reaction chd* → cyclo[CH2CHCHCHCHCH]* + H* on Mo(110) precovered with 2.3 (Cp) per nm², 1.75 nm² cell, chd: 1,3-cyclohexadiene / rev-vdW-DF2 (remark: this method missed its lab check on clean surfaces' barriers; the clean surface's cell may differ in width) / change in transition-state energy from the clean surface, with both energies relative to the gas 0.43 eV
Si₃H₈(a) → SiH₃SiH₂SiH₂(a) + H(a) on Si-terminated t-MoSi₂(112) predosed to a coverage of 6.5 Br atoms/nm², periodic surface cell of 1.24 square nanometres / RPBE//rev-vdW-DF2 (remark: the layer has a lower arrangement that the search missed; the surface itself rearranges; the layer rearranges into a higher form than its reference, and a lower one may exist; it binds differently on the clean surface) / change in transition-state energy from the clean surface, with both energies relative to the gas 1.37 eV
dissociation of adsorbed CH₃CH₂I into CH₂CH₂I* and H* on Ru(0001) bearing 1.3 2,3-dimethyl-1,3-butadiene per nm², 1.59 nm² cell, dmbd: 2,3-dimethylbutadiene / r2SCAN+rVV10//rev-vdW-DF2 (remark: the same calculation in rev-vdW-DF2 missed its lab check on clean surfaces' barriers; a reactant or product has no intact minimum; the clean surface's cell may differ in width; the clean surface's value is doubtful; further bonds break past the saddle) / change in transition-state energy from the clean surface, with both energies relative to the gas 0.23 eV
decomposition of SiCl₄* to SiCl₃* + Cl* over silicon-terminated TaSi₂(101̄2) with preadsorbed fluorine (15.7 atoms/nm²), periodic surface cell of 1.53 square nanometres / r2SCAN+rVV10//rev-vdW-DF2 (remark: the same calculation in rev-vdW-DF2 missed its lab check on clean surfaces' barriers; the layer has a lower arrangement that the search missed; the barrier may be far too high, as the path may not begin at the reactant's lowest pose; the surface itself rearranges; counts from the reactant's rearranged layer; the top may be too high, as its layer is in a higher form than the reactant's; the search may have missed a lower arrangement of the layer; may include a further rebuilding of the surface; it binds differently on the clean surface) / change in transition-state energy from the clean surface, with both energies relative to the gas 1.61 eV
the reaction Rh(EtCp)(chd)* → Rh(EtCp)* + chd* on Rh(211) precovered with 7.9 O per nm², 1.78 nm² cell, chd: 1,3-cyclohexadiene / RPBE//rev-vdW-DF2 (remark: the layer rearranges into a higher form than its reference, and a lower one may exist; it binds differently on the clean surface) / change in transition-state energy from the clean surface, with both energies relative to the gas 2.13 eV
adsorbed AlCl₃ → adsorbed AlCl₂ + adsorbed Cl on Al/Ni-terminated NiAl(110) bearing 1.2 iPr-dad ligands per nm², 1.64 nm² cell, iPr-dad: 1,4-diisopropyl-1,4-diazabutadiene / r2SCAN+rVV10//rev-vdW-DF2 (remark: the same calculation in rev-vdW-DF2 missed its lab check on clean surfaces' barriers; the clean surface's cell may differ in width) / change in transition-state energy from the clean surface, with both energies relative to the gas -0.36 eV
splitting of SiH₃CH₃* into CH₃* and SiH₃* on the silicon-terminated (101̄2) face of NbSi₂ already carrying 16.3 adsorbed fluorine atoms per square nanometer, periodic surface cell of 1.53 square nanometres / r2SCAN+rVV10//rev-vdW-DF2 (remark: the same calculation in rev-vdW-DF2 missed its lab check on clean surfaces' barriers; the layer has a lower arrangement that the search missed; the surface itself rearranges; the layer rearranges into a higher form than its reference, and a lower one may exist; may include a further rebuilding of the surface; a lower path, on which other bonds change too, may exist; the clean surface was searched harder than the layer; it binds differently on the clean surface) / change in transition-state energy from the clean surface, with both energies relative to the gas 4.29 eV
reaction HCl* → Cl* + H* on Al/Ir-terminated IrAl(110) precovered with 7.8 Cl per nm², periodic surface cell of 1.02 square nanometres / optB88-vdW//rev-vdW-DF2 (remark: the same calculation in rev-vdW-DF2 missed its lab check on clean surfaces' barriers; the barrier may be too high, as the path starts above the reactants' lowest state; the layer rearranges into a higher form than its reference, and a lower one may exist; the clean surface's value is doubtful) / change in transition-state energy from the clean surface, with both energies relative to the gas 0.89 eV
HCOOH(ad) → HCOO(ad) + H(ad) on Cp/Ir(111) (Cp precoverage 1.9 × 10¹⁴ cm⁻²), periodic surface cell of 1.61 square nanometres / RPBE//rev-vdW-DF2 (remark: the layer has a lower arrangement that the search missed; the clean surface's cell may differ in width) / change in transition-state energy from the clean surface, with both energies relative to the gas 0.07 eV
dissociative step Si₂Cl₆* → 2 SiCl₃* on the Si-terminated NiSi₂(111) slab precovered to 15.6 Si nm⁻², periodic surface cell of 1.15 square nanometres / rev-vdW-DF2 (remark: this method missed its lab check on clean surfaces' barriers; a lower path, on which other bonds change too, may exist; only an estimate, as no saddle converged; the clean surface's value is doubtful; further bonds break past the saddle; it binds differently on the clean surface) / change in transition-state energy from the clean surface, with both energies relative to the gas 1.17 eV
surface reaction AlH(CH₃)₂(a) → AlH(CH₃)(a) + CH₃(a) on Al-terminated θ-CuAl₂(001) in the presence of preadsorbed I (6.8 atoms nm⁻²), periodic surface cell of 1.46 square nanometres / RPBE//rev-vdW-DF2 (remark: the surface itself rearranges; it binds differently on the clean surface) / change in transition-state energy from the clean surface, with both energies relative to the gas 1.91 eV
decomposition of Si₃H₈* to SiH₃SiH₂* + SiH₃* on C54-structured TiSi₂(111) with Si termination and a precoverage of 3.7 N(CH₃)₂/nm², periodic surface cell of 1.36 square nanometres / rev-vdW-DF2 (remark: this method missed its lab check on clean surfaces' barriers; the layer rearranges into a higher form than its reference, and a lower one may exist; a lower path, on which other bonds change too, may exist; it binds differently on the clean surface) / change in transition-state energy from the clean surface, with both energies relative to the gas 1.38 eV
reaction RuF₅* + Al* → RuF₄* + AlF* on Al-terminated RuAl(100) precovered with 14.9 Al per nm², periodic surface cell of 1.07 square nanometres / r2SCAN+rVV10//rev-vdW-DF2 (remark: the same calculation in rev-vdW-DF2 missed its lab check on clean surfaces' barriers; the surface itself rearranges; the layer is metastable; the clean surface's value is doubtful; the barrier may be too low, as DFT didn't follow the whole path; further bonds break past the saddle) / change in transition-state energy from the clean surface, with both energies relative to the gas 0.29 eV
reaction Pt(PF3)2* → Pt(PF3)* + PF3* on Si-terminated PtSi(011) (axes b < a < c) precovered with 10.1 Si per nm², periodic surface cell of 1.58 square nanometres / optB88-vdW//rev-vdW-DF2 (remark: the same calculation in rev-vdW-DF2 missed its lab check on clean surfaces' barriers; it binds differently on the clean surface) / change in transition-state energy from the clean surface, with both energies relative to the gas -0.72 eV
reaction Co(Me-amd)2* → Co(CH3NC(CH2)NCH3)(Me-amd)* + H* on Si-terminated CoSi2(111) precovered with 6.1 I per nm², 1.49 nm² cell, Me-amd: N,N'-dimethylacetamidinate / r2SCAN+rVV10//rev-vdW-DF2 (remark: the same calculation in rev-vdW-DF2 missed its lab check on clean surfaces' barriers; the surface itself rearranges; the search may have missed a lower arrangement of the layer; may be bound too weakly, as this method favours another spin; it binds differently on the clean surface) / change in transition-state energy from the clean surface, with both energies relative to the gas 4.49 eV
reaction Co(tmeda)Cl2* → Co(CH3N(CH2)CH2CH2N(CH3)CH3)Cl2* + H* on Co/Si-terminated CoSi(100) precovered with 3.8 I per nm², 1.56 nm² cell, tmeda: tetramethylethylenediamine / optB88-vdW//rev-vdW-DF2 (remark: the same calculation in rev-vdW-DF2 missed its lab check on clean surfaces' barriers; the search may have missed a lower arrangement of the layer; the clean surface was searched harder than the layer; it binds differently on the clean surface) / change in transition-state energy from the clean surface, with both energies relative to the gas 1.18 eV
the reaction AlH(CH3)2* → Al(CH3)2* + H* on Al/Sc-terminated Al3Sc(111) precovered with 8.6 Br per nm², 1.16 nm² cell / r2SCAN+rVV10//rev-vdW-DF2 (remark: the same calculation in rev-vdW-DF2 missed its lab check on clean surfaces' barriers; the saddle has no imaginary mode on a rigid slab; it binds differently on the clean surface) / change in transition-state energy from the clean surface, with both energies relative to the gas 0.88 eV
reaction MoI₄* + H* -> MoI₃* + HI* on silicon-terminated Mo₃Si(110) precovered with 14.8 H/nm², periodic surface cell of 1.35 square nanometres / r2SCAN+rVV10//rev-vdW-DF2 (remark: the same calculation in rev-vdW-DF2 missed its lab check on clean surfaces' barriers; the barrier may be far too high, as the path may not begin at the reactant's lowest pose; the layer rearranges into a higher form than its reference, and a lower one may exist; only an estimate, as no saddle converged) / change in transition-state energy from the clean surface, with both energies relative to the gas 1.32 eV
the reaction Ti(N(CH3)2)2Cl2* → Ti(N(CH3)2)2Cl* + Cl* on Al-terminated γ-TiAl(110) precovered with 7.3 Cl per nm², 1.37 nm² cell / RPBE//rev-vdW-DF2 (remark: the layer has a lower arrangement that the search missed; the saddle has no imaginary mode on a rigid slab; the surface itself rearranges; counts from the reactant's rearranged layer; the top may be too high, as its layer is in a higher form than the reactant's; the search may have missed a lower arrangement of the layer; may include a further rebuilding of the surface; the layer is metastable; it binds differently on the clean surface) / change in transition-state energy from the clean surface, with both energies relative to the gas 2.94 eV
reaction IrCl(CO)3* → IrCl(CO)2* + CO* on Si-terminated IrSi(011) (axes b < a < c) precovered with 3.8 N(CH3)2 per nm², periodic surface cell of 1.57 square nanometres / r2SCAN+rVV10//rev-vdW-DF2 (remark: the same calculation in rev-vdW-DF2 missed its lab check on clean surfaces' barriers; the saddle has no imaginary mode on a rigid slab; it binds differently on the clean surface; the top lies below the separated reactants or products) / change in transition-state energy from the clean surface, with both energies relative to the gas 0.53 eV